{"formula": "InAlBP₃", "sg": "Pmn2₁", "xc": "PET-OMAD-S (machine-learned potential)", "ΔEf [eV per atom]": -0.21}
{"formula": "Ba2ScNaO4", "sg": "P4/mmm", "xc": "DFT (PBEsol)", "ΔEf [eV per atom]": -2.66}
{"formula": "CsRbHOBr", "sg": "Cm", "xc": "SevenNet-l3i5 (machine-learned potential)", "ΔEf [eV per atom]": -1.50}
{"formula": "Ta₃Cr", "sg": "Immm", "xc": "MACE-MPA-0 (machine-learned potential)", "ΔEf [eV per atom]": 0.02}